Calculated properties

Compound	Space group	Theory	Result
monoclinic ordered CuTe0.5S1.5	#9	GGA-PBE	density 4.69 g/cm³; energy above competing phases 54 meV/atom; cohesive energy 3.19 eV/atom
tetragonal BaAgSb2	#139	r2SCAN meta-GGA	density 6.52 g/cm³; cohesive energy 3.11 eV/atom; states at Fermi level 0.731 per eV per atom